Nb2Si3C5 (Cm), neutral Si vacancy (site 1 of 2), 30-atom cell; PBEsol; density of states within about 0.4 eV of the Fermi level 0.288 states/eV per atom